PBEsol run on tetragonal Al₂Co₃Ge [P4/mmm] finished: density of states within about 0.2 eV of the Fermi energy = 0.486 states/eV per atom, near-EF spin polarization = 39.73 %, maximum local spin moment = 0.545 μB
PET-MAD-S 1.6 (machine-learned potential) run on trigonal Cd₂Hg₃S₈Zn₃ [P3m1] finished: Hill shear modulus = 18.59 GPa, isotropic Young's modulus in the Voigt–Reuss–Hill (VRH) scheme = 50.69 GPa, single-crystal elastic constant C11 = 82.76 GPa, single-crystal elastic constant C12 = 48.67 GPa, single-crystal elastic constant C13 = 45.94 GPa, single-crystal elastic constant C33 = 115.3 GPa
HSE06 run on RbSr2TaO5 [Immm] finished: bulk modulus B0 = 104 GPa
r2SCAN+D3(BJ) run on trigonal B₆P₅Sb [P31m] (remark: doubtful) finished: effective mass of electrons = 0.36 m₀
r2SCAN run on tetragonal RuZn₂Zr [P4/mmm] finished: in-plane ρ0 × λ (⊥ c) = 7.996 10⁻¹⁶ Ω m², c-axis resistivity scaling figure of merit (ρ0λ) = 13.66 10⁻¹⁶ Ω m²
rVV10 run on monoclinic ordered MoS₁.₂₅Se₀.₇₅ [Pm] (remark: without LO-TO splitting) finished: ω_max(Γ) = 432 cm⁻¹
r2SCAN run on Cd2Mg2SeTe3 [Pmm2] finished: volume = 32.6 A^3/atom
PBEsol run on ScAgSnS3 [Cmc21] finished: one-third of the trace of the high-frequency dielectric tensor = 12.42, direction-averaged n(0) = 3.524
HSEsol run on tetragonal HfO₈Si₂Zr [I4̄], +2.4% biaxial strain in the (001) plane, other dimensions held finished: calculated band-gap energy = 5.74 eV
rVV10 run on trigonal Hf₂S₂Se₄Sn [P3m1], -1% uniaxial strain along [11-20] finished: lowest zone-center optical phonon frequency (negative if imaginary) = 17.48 cm⁻¹
PBEsol run on tetragonal AgMgSn₂ [P4/mmm] finished: calculated band-gap energy = 0.00 eV
vdW-DF-C09 run on tetragonal BaGa₄Zn₃ [P4/mmm] finished: density of states within about 0.2 eV of the Fermi energy = 0.394 states/eV per atom
BLYP run on Ca4PdPtAu2P4 [Imm2] (remark: doubtful: it includes the strain energy of another functional's geometry) finished: ΔE_mix vs. P6̄m2 Ca₂PdAuP₂ and P6̄m2 Ca₂PtAuP₂ = -1.729 meV/atom
HSE06 run on rhombohedral CGeSiSn [R3m] finished: ΔHf = 0.39 eV atom⁻¹
r2SCAN run on tetragonal Al₂FeNi [P4/mmm], on the lattice of FePdAl2 finished: average nearest-neighbor distance = 2.523 Å, mean Ni-site bond distance (CN = 14) = 2.742 Å
vdW-DF run on tetragonal AsBaBrMg [P4/nmm], +2% biaxial strain in the (110) plane finished: elastic strain energy = 4.657 meV/atom, average in-plane stress (tensile positive) = 1.151 GPa
BEEF-vdW run on BaSrWMoO8 [I-4] finished: volume = 16.6 A^3/atom
SevenNet-0 (machine-learned potential) run on orthorhombic CMo₃NRu [Imm2] finished: ΔHf = -0.12 eV atom⁻¹
r2SCAN run on tau-AlMn [P4/mmm] finished: volume = 13.5 A^3/atom
PET-OMat-S (machine-learned potential) run on monoclinic Au₄Ba₂CdMgZn₄ [C2/m] finished: ΔHf = -0.48 eV atom⁻¹
rVV10 run on Y2SeSCl2 [Pmm2] finished: largest normal-mode wavenumber at the simulation cell's Brillouin-zone center = 268.1 cm⁻¹, ΔE_mix vs. Pmmn YSCl and Pmmn YSeCl = 10.79 meV/atom
PBEsol run on rhombohedral IrNaSe₂ [R3m] finished: single-crystal elastic constant C13 = 37.83 GPa, single-crystal elastic constant C33 = 70.25 GPa, single-crystal elastic constant C44 = 9.81 GPa, VRH Poisson's ratio = 0.341, polycrystalline longitudinal elastic wave velocity vl = 3.503 km/s, vt (polycrystal) = 1.723 km/s
r2SCAN-L run on rhombohedral AuFK₂ [R3̄m] finished: ΔHf = -1.51 eV atom⁻¹
SevenNet-l3i5 (machine-learned potential) run on SrIr2Zn [R-3m] finished: ΔHf = -0.15 eV atom⁻¹